Ni5Si, (010) film, about 11 Å thick / DFT-LDA / density of states N(E) averaged over approximately E_F ± 0.2 eV: 1.499 states/eV per atom / spin polarization ratio near the Fermi energy: -1.34 % / largest single-site spin moment (m_max): 0.012 Bohr magnetons